With DFT (r2SCAN), we obtain for a Ga atom (bonded to 4 O; 3.17 Å from the defect) at an O vacancy (charge +2; the missing O was bonded to 1 In and 2 Ga; nearest metals Ga at 2.0 Å, Ga at 2.1 Å, In at 2.2 Å, Ga at 3.2 Å and In at 3.2 Å) in amorphous In-Ga-O with In:Ga = 3:1 (remark: not checked against measurements; a learned potential made the glass; without the cell's charged background, about 0.2 eV higher per unit of positive charge; with the core hole its sign may differ) an initial-state Ga 1s core-level binding energy shift relative to the Ga average in the defect-free film of -0.17 eV and an initial-state ΔBE(Ga 1s) vs. the same atom without the defect of 0.04 eV.

With hybrid DFT (HSE06), we obtain for the V_{Ge}–Oᵢ pair in Ge (in its lowest form at each charge) a lowest principal elastic dipole moment at charge 0 (positive sign: defect expands the lattice) of -12.2 eV, an intermediate principal elastic dipole component, charge 0 (sign convention: positive = expansive) of -11.2 eV and a maximum eigenvalue of the elastic dipole tensor P_ij for q = 0 (positive = expansive) of 3.8 eV.

Calculations on the gas-phase dissociation Ta(NtBu)H⁺ → Ta(NtBu)⁺ + H with ωB97M-V//ωB97X-D3(BJ) (remark: not checked against measurements; a ground state's spin is unsure; spin-contaminated) yield a ΔE_diss(0 K) of 2.80 eV.

Calculations on the gas-phase dissociative electron attachment e⁻ + Ga(allyl)Me → Ga(allyl) + CH3⁻ with CCSD(T)//ωB97X-D3(BJ) (remark: not checked against measurements) yield a thermochemical threshold E_th(0 K) of 1.12 eV.

Calculations on an In atom (bonded to 6 O; 3.53 Å from the defect) at an O vacancy (charge 0; the missing O was bonded to 1 In, 1 Ga and 1 Zn; nearest metals In at 1.8 Å, Zn at 1.9 Å, Ga at 2.3 Å, In at 2.9 Å and In at 3.5 Å) in non-crystalline InGaZnO₄ with DFT (r2SCAN) (remark: such values missed their lab check, which had only other elements; a learned potential made the glass) yield a QCC C_Q for In-115 of 114 MHz and an electric field gradient asymmetry parameter of 0.15.

Calculations on phenol adsorbed on β-Si3N4(0001) with 6.0 NH2 and 6.0 NH per nm² (coverage 0.67 per nm², intact) with r2SCAN+rVV10 (remark: not checked against measurements) yield an adsorbate binding energy E_b (more negative = stronger binding) of -0.78 eV.

With ωB97X-D3(BJ), we obtain for the transition state of the gas-phase abstraction Ir(EtCp)(cod) + H → Ir(cyclo[CH2CH2CHCHCH2CHCHCH])(EtCp) + H2 (doublet path; cod: 1,5-cyclooctadiene) an imag. freq. (abs. value) of 1317 cm-1, a q_Hirshfeld (first reactant fragment) of 0.05 e and a net unpaired spin population on the atoms from the first reactant of 0.54.

With LAK with a full core hole on r2SCAN geometries, we obtain for the mean spectrum of 32 random O atoms in amorphous In-Ga-Zn oxide (In:Ga:Zn = 1:3:2) (defect-free, 1 eV broadening, energy scale calibrated to ZnO's measured peak) (remark: such values missed their lab check; a learned potential made the glass) an O K-edge absorption onset at a cross section of 0.25 Mb of 532.18 eV, a spectral centroid E_c of the oxygen K-edge absorption in the range 528 to 548 eV of 538.64 eV and an O K-edge absorption peak energy (single peak) of 534.7 eV.

Calculations on the reaction ZrF₄(C₂H₄)(g) + e⁻ → ZrF₃(C₂H₄)⁺(g) + F⁻(g) + e⁻ with ωB97M-V//ωB97X-D3(BJ) (remark: not checked against measurements) yield a thermochemical threshold E_th(0 K) of 9.75 eV.

Calculations on tetragonal MoSi₂ (I4/mmm) (C11b structure, under a constant hydrostatic pressure of 8 GPa, in tension along [001], other stresses relaxed, stress and strain counted from the hydrostatic state) with DFT (r2SCAN) (remark: not checked against measurements; in r2SCAN an instability sets in before the peak) yield an ideal strength in tension (first peak of the true stress vs. strain curve) of 45.2 GPa and an ε_eng at peak tensile stress of 20 %.

With DFT (r2SCAN), we obtain for diffusion of the Al vacancy along the coincidence interface of RuAl(110) with Si-terminated 3C-SiC(111) (matched at 13:20 surface cells, rotated by 16.1°, SiC strained by 0.8% and -1.3%) (remark: this method missed its lab check; an idealized interface; not relaxed in its magnetic state) a ΔE_seg (reference: same defect in bulk RuAl, negative = segregation favored) of -1.42 eV.

Calculations on Co_i in amorphous HfSiO₄ (charge -1, Fermi level at mid-gap, mean over cells' lowest sites) with PBEsol on r2SCAN geometries (remark: not checked against measurements; a learned potential made the glass; this method may prefer other sites) yield a dissolution energy relative to bulk Co of 3.98 eV and a dissolution energy with respect to a free Co atom of -1.84 eV.

With ωB97X-D3(BJ), we obtain for the gas-phase protolysis BCl3 + CH3CH(CH3)OH → BCl2OCH(CH3)2 + HCl a distance between the B and Cl atoms of the reacting bond in the first reactant of 1.74 Å, a BO_Mayer(B–Cl) of the reacting bond in reactant 1 of 1.33, a Hirshfeld partial charge on the B atom of the first reactant of 0.16 e, a reacting H-O bond distance in reactant 2 of 0.96 Å and a second-reactant Mayer bond order for the H–O bond that undergoes reaction of 0.98.

With hybrid DFT (HSE06), we obtain for an Y_{Si} center in zinc-blende Si₀.₅Ge₀.₅ (F4̄3m) (an ordered alloy, in its lowest form at each charge) (remark: not checked against measurements) a lowest principal elastic dipole moment at charge 0 (positive sign: defect expands the lattice) of 8.2 eV, an intermediate principal elastic dipole component, charge 0 (sign convention: positive = expansive) of 9.1 eV and a maximum eigenvalue of the elastic dipole tensor P_ij for q = 0 (positive = expansive) of 9.1 eV.

With HSE06 on r2SCAN geometries, we obtain for a Zn atom (bonded to 4 O; to 5 O without the defect; 2.50 Å from the defect) at an O vacancy (charge +2; the missing O was bonded to 2 In and 2 Zn; nearest metals In at 2.4 Å, Zn at 2.5 Å, Zn at 2.5 Å, In at 2.7 Å and Zn at 3.0 Å) in amorphous indium gallium zinc oxide with an atomic ratio of In:Ga:Zn = 5:1:3 (remark: such values missed their lab check; a learned potential made the glass) a ⁶⁷Zn quadrupolar coupling constant C_Q of 37.8 MHz.

Calculations on W-substitutional Zr in freestanding ML 2H-WS₂ with hybrid DFT (HSE06) (remark: such sites, shapes and spins missed their lab check) yield a separation between the Zr atom and its closest neighbour, S, for q = +1 of 2.52 Å, a Bader (QTAIM) charge of the Zr atom, q = +1 of 1.94 e, a separation between the Zr atom and its closest neighbour, S, for q = 0 of 2.50 Å, a Bader (QTAIM) charge of the Zr atom, q = 0 of 1.92 e, a μ_spin, net, at charge -1 of 1 Bohr magnetons and a separation between the Zr atom and its closest neighbour, S, for q = -1 of 2.51 Å.